DFT results

SevenNet-l3i5 (machine-learned potential) run on SiO₂ (I4₁/amd, no. 141) finished: structural energy difference relative to the P43212 form = 265.8 meV/atom
Tersoff (force field) run on R8 Ge (R-3) finished: structural energy difference relative to the P43212 form = -97.57 meV/atom